Formula & Space group & System & Theory & Remark & Result & measured \\
\hline
Ta9IrSb2 & P-3 & - & r2SCAN, intrinsic part, bands filled at 300 K & - & spin Hall conductivity σSH from the r2SCAN meta-GGA -1296 ħ/e S/cm; r2SCAN spin Hall conductivity with spin polarization parallel to the spin current 90 ħ/e S/cm & - \\
NiPtS2Cl2 & R-3m & - & HSE06 & - & theoretical bandgap 2.55 eV & - \\
CdTa2O6 (cadmium metatantalate) & Pnma & (201) facet & r2SCAN & - & specific surface energy 0.94 J/m² & - \\
CsAlO2 & I41/amd & - & r2SCAN & - & ρ 3.95 g/cm^3; energy relative to the most stable decomposition products 122 meV/atom; cohesive energy 5.14 eV atom⁻¹ & - \\
ordered CdSe0.25S0.75 & Pmn21 & - & HSE06 & - & V/N 26.3 Å³ per atom & - \\
ScGa3N4 & Cm & - & r2SCAN & - & piezoelectric d coefficient for hydrostatic loading 0.6 pC/N; max. piezoelectric shear coefficient d_shear 8.4 pC/N; k²_max (thickness-shear mode) 5.3 % & - \\
K2MgSiO4 & Pca21 & - & r2SCAN+rVV10 & - & V/N 14.3 Å³ per atom & - \\
Na3AuB3H3 & Im-3 & - & r2SCAN & - & ΔEf -0.22 eV atom⁻¹ & - \\
GePoO4 & I41/a & (101) surface & r2SCAN & - & specific surface energy 0.81 J/m² & - \\
CaPb5 & Cmmm & (111) facet & r2SCAN & - & E_vac − EF 3.62 eV & - \\
Cu2Zn2SiS2Cl2 & I-4m2 & element: Si & PBEsol & with PBEsol standing in & site-averaged absolute isotropic shielding of ²⁹Si 338 ppm & - \\
Rb2MgI4 & P21/m & - & r2SCAN+rVV10 & - & ρ 3.76 g/cm^3; energy relative to the most stable decomposition products 8 meV/atom; cohesive energy 2.81 eV atom⁻¹ & - \\
MnFe3Si4 & R3 & - & r2SCAN & - & bulk modulus B0 210 GPa & - \\
CdZnO2 & I-42d & temperature: 300 & Boltzmann equation in r2SCAN & - & directionally averaged lattice contribution to the thermal conductivity at 300 K (DFT, r2SCAN) 10.7 W/(m K); smallest principal value of the lattice thermal conductivity tensor at 300 K from the Boltzmann transport equation with r²SCAN 9.76 W/(m K); max-to-min anisotropy ratio of the phonon thermal conductivity at 300 K from r²SCAN BTE calculations 1.15; r2SCAN BTE mode-averaged phonon linewidth normalized by frequency at 300 K 1.11 %; r2SCAN BTE coherent share of κ_lat at 300 K 2.22 % & - \\
rock salt magnesium selenide & Fm-3m & temperature: 300 & r2SCAN & - & r2SCAN-BTE phonon thermal conductivity at 300 K, maximised over all directions 10.78 W/(m K); mean κ_lat at 300 K with no phonon–isotope scattering (r2SCAN phonon BTE) 11.15 W/(m K); relative weight of four-phonon processes in the scattering of heat-conducting phonons at 300 K (r2SCAN Boltzmann transport) 20.1 %; phonon MFP at 50% of cumulative κL at 300 K from the Boltzmann transport equation with r2SCAN 89.4 nm; r2SCAN-BTE κl ∥ a at 300 K 10.78 W/(m K); κL along b at 300 K (r2SCAN, phonon BTE) 10.78 W/(m K) & - \\
CsRbMgGeTe4 & I222 & - & r2SCAN+rVV10 & - & net magnetization 0.00 μB/atom & - \\
AgCuSiTe3 & Cc & temperature: 300 & r2SCAN+rVV10 & - & κL,c(300 K) from DFT (r2SCAN) + phonon BTE 1.69 W/(m K) & - \\
PrBr2 & I4/mmm & - & rev-vdW-DF2 & - & V/N 28.5 Å³ per atom & - \\
HfTaNi & P4/mbm & - & r2SCAN, Reuss's bound at 300 K & - & r2SCAN-calculated K_Reuss at 300 K 173.9 GPa & - \\
LiCdBSe3 & Cc & - & r2SCAN+rVV10 & - & theoretical bandgap 2.62 eV & - \\
SrCoTi2O6 & Pmn21 & - & r2SCAN+U & the magnetic order is undecided & net magnetization 0.00 μB/atom & - \\
TeO2 (tellurium dioxide) & P-421m & - & r2SCAN & - & net magnetization 0.00 μB/atom & - \\
ordered Hf0.5Zr0.5O2 & I-4m2 & - & r2SCAN & - & shear modulus G 43 GPa; E-modulus 120 GPa & - \\
Ga2Te3 (digallium tritelluride) & Imm2 & - & HSE06 & - & theoretical Eg^dir 1.18 eV; theoretical SOC-corrected band gap 0.93 eV & Ga2Te3 (sphalerite, F-43m): band gap 1.35 eV (298 K) \\
ScTiN2 & P4/mmm & - & r2SCAN & - & ΔEf -2.03 eV atom⁻¹ & - \\
LaGdTi2O7 & P21 & temperature: 300 & r2SCAN+U & - & four-phonon scattering fraction for heat-carrying modes at 300 K from the Boltzmann transport equation with r2SCAN+U 6.1 %; Λ50 (r2SCAN+U phonon BTE, 300 K) 45.1 nm & - \\
LuHfPt2SnBi & P-4m2 & - & r2SCAN & - & net magnetization 0.00 μB/atom & - \\
Cs2NaAs3O9 & P213 & - & r2SCAN & - & optical dielectric constant calculated with r2SCAN 2.51 & - \\
Be2B2O5 & Cc & - & DD-r2SCANH & - & DD-r2SCANH minimum direct gap minus fundamental gap 0.00 eV & - \\
Cs2Cl & I4/mmm & spin-orbit: if heavy & r2SCAN & - & phonon-limited resistivity along the most conductive direction at 300 K 7.99 μΩ·cm; maximum-to-minimum directional resistivity ratio 23.80; electrical resistivity due to phonon scattering at 77 K in the Ziman approximation, using r2SCAN with any correction for spin-orbit interaction 2.75 μΩ·cm; phonon-limited TCR at 300 K (r2SCAN, including any SOC correction) 0.338 % per K; electron Drude lifetime τD at T = 300 K from r2SCAN, with spin–orbit correction if any 107.7 fs; unscreened free-carrier plasma energy (r2SCAN meta-GGA, any SOC correction included) 1.97 eV & - \\
Y5NiSe4 & I4/m & - & r2SCAN, with independent particles & - & extinction coefficient k of the film at 365 nm 1.13; film n at 365 nm 2.47 & - \\
Fe3Ni & Fm-3m & - & r2SCAN & - & maximum local magnetic moment 3.06 μB; magnetic polarization J 2.37 T; abs(P(EF)) 60 %; min(E_non-FM) − EFM 200 meV per magnetic atom & - \\